Formula; Space group; System; Method; Result
CsTl3Se2; C2/m; -; r2SCAN+rVV10; "convex hull distance ΔE_hull 13 meV atom⁻¹; atomisation energy per atom 2.88 eV per atom; crystal density 7.20 g/cm³; DFT+SOC formation energy -0.630 eV per atom"
TlGdZnSe3; Cmcm; 155Gd Mössbauer resonance; r2SCAN+rVV10; "gadolinium isomer shift δIS (rel. to source in SmPd3 matrix) 0.52 mm/s; quadrupole coupling eQV_zz at the Gd site 2.52 mm/s; electric field gradient Vzz at Gd 5.73 ×10²¹ V/m²; asymmetry parameter of the electric field gradient at Gd 0.15"